| formula | system | theory | remark | Ea,rev (from separately adsorbed products) [eV] |
|---|---|---|---|---|
| decomposition of surface-bound CH₃CH₂I to surface-bound CH₃CHI and H on Ru(0001) with 2.0 coadsorbed CH₂CHCHCH₂ per nm² | 1.02 nm² cell | r2SCAN+rVV10//rev-vdW-DF2 | the same calculation in rev-vdW-DF2 missed its lab check on clean surfaces' barriers; an adsorbed state may be short-lived; only an estimate, as no saddle converged; further bonds break past the saddle; the top lies below the separated reactants or products | -0.92 |
| cleavage of Si₃H₈* into SiH₃SiH₂SiH₂* and H* on the (100) face of Co/Si-terminated CoSi predosed with 3.2 Me-amd per square nanometre | 1.56 nm² cell, Me-amd: N,N'-dimethylacetamidinate | r2SCAN+rVV10//rev-vdW-DF2 | the same calculation in rev-vdW-DF2 missed its lab check on clean surfaces' barriers; the layer rearranges into a lower form than its reference; the layer has a lower arrangement that the search missed; the slab's lower magnetic state isn't used | 0.91 |
| the reaction CO* → C* + O* on Si-terminated NbSi2(10-12) precovered with 11.7 O per nm² | 1.53 nm² cell | r2SCAN+rVV10//rev-vdW-DF2 | the same calculation in rev-vdW-DF2 missed its lab check on clean surfaces' barriers; the surface itself rearranges; the layer has a lower arrangement that the search missed; may include a further rebuilding of the surface | 1.31 |
| Si₂H₆* → 2 SiH₃* over Ni–Si-terminated NiSi(111) bearing 8.6 CO per nm² | 1.16 nm² cell | rev-vdW-DF2 | this method missed its lab check on clean surfaces' barriers; the surface itself rearranges; the layer rearranges into a higher form than its reference, and a lower one may exist; the saddle has no imaginary mode on a rigid slab; DFT didn't follow the whole path | 2.51 |